Simulation summary

formula, space group, case, theory, remark, result
monoclinic Br₅K₂Sb, C2, "(001)-oriented surface, t_film = 15.7 Å", r2SCAN, -, calculated band gap 2.07 eV
tetragonal Ge₂NbSb₂Zr, P4mm, "neutral carbon at an interstitial site, 24-atom host supercell", rev-vdW-DF2, -, electronic DOS in a window of about ±0.4 eV centered on the Fermi energy 0.352 states/eV per atom
tetragonal zirconium nitride, I4/mmm, "neutral zirconium monovacancy, (001)-oriented, in-plane biaxial strain of +1.6%, supercell size 32 atoms", optB88-vdW, -, electronic DOS in a window of about ±0.4 eV centered on the Fermi energy 0.325 states/eV per atom
PdAgSn4, P4/mmm, "(101) surface, 7.6 Å film", PET-MAD-S 1.6 (machine-learned potential), -, surface formation energy 0.56 J/m2
Rb3KGa4H4, Pm, -, r2SCAN, -, Rb–neighbour distance averaged over the 4 closest atoms 2.854 Å
Y2Au4ZnGa3, P-4m2, "neutral Au vacancy (site 3 of 3), 30-atom cell", BEEF-vdW, -, electronic DOS in a window of about ±0.4 eV centered on the Fermi energy 0.540 states/eV per atom
Zn2Mo3O8, P63mc, "V substituting for Zn (4-fold site), 1 in 4", r2SCAN, doubtful: a label or description may not fit the structure that was computed, lattice parameter along the a axis 5.749 Å; unit-cell parameter c 10.47 Å; mean distance between the dopant and its 4 nearest neighbours 1.861 Å; volume change per atom 0.124 %
Y6CSe3S2, C2/m, "(010) surface, 17.4 Å film", PBEsol, -, surface formation energy 1.02 J/m2
tetragonal ordered Zr₀.₈Ti₀.₂In, P4/mmm, "(110)-oriented surface, t_film = 4.4 Å", BEEF-vdW, -, electronic DOS in a window of about ±0.2 eV centered on the Fermi energy 2.204 states/eV per atom
Mn5Si3-type Si₃Zr₅, -, -, optB86b-vdW, -, electronic DOS in a window of about ±0.4 eV centered on the Fermi energy 0.543 states/eV per atom
monoclinic NbO₅Ta, Pm, "neutral tantalum monovacancy, 28-atom host supercell", PBEsol, "doubtful: the moment doesn't fit the electron count, so bands are partly filled on this k-mesh", total spin moment ms of the cell 4.554 μ_B; largest local spin magnetic moment μ_spin 0.892 μ_B
V3Mo2Sn, Cmmm, -, PBEsol, -, average volume per atom 14.8 Å3/atom
Cd2Zn3S3Se2, R3m, "Al substituting for Cd (next to 4 S), 25% Al", SG4, -, calculated highest occupied to lowest unoccupied eigenvalue gap 0.000 eV
trigonal ordered Cd₀.₅Zn₀.₅S, P3m1, "neutral cadmium monovacancy (site 3 of 3), 36-atom supercell, elemental reference states", LDA, doubtful: it includes the strain energy of another functional's geometry, formation enthalpy 3.86 eV
cubic InNbTi₂, Fm3̄m, "substitutional zirconium on the titanium site, 1-in-16 replacement", HSE12s, -, electronic DOS in a window of about ±0.4 eV centered on the Fermi energy 0.748 states/eV per atom
Rb2AcLaS4, P2/m, -, HSE06, -, calculated width of the largest electronic gap close to EF 3.599 eV; calculated highest occupied to lowest unoccupied eigenvalue gap 3.599 eV